With r2SCAN+rVV10, we obtain for the reaction O-H* + RuCpEt(CO)2 → O-Ru(C5H5)(CO)2* + C2H6 (RuCpEt(CO)2 = dicarbonyl(cyclopentadienyl)(ethyl)ruthenium) at a full inhibitor layer of acetic acid (bound by AcOH + OH* → C2H3O2* + H2O; 0.7 per nm²) on methylated amorphous SiO2 with 2.8 × 10¹⁴ Si-CH3/cm² and 1.4 × 10¹⁴ OH/cm² (SiOCH model) (lateral cell area: 1.45 nm²) (remark: one patch of a glass that a learned potential made; the slab may have a lower form) a d_TS(H–C), reacting atoms of 1.23 Å, a d_TS(Ru–O), reacting atoms of 2.96 Å, a d_TS(O–H), reacting atoms of 1.56 Å and a d_TS(Ru–C), reacting atoms of 2.51 Å.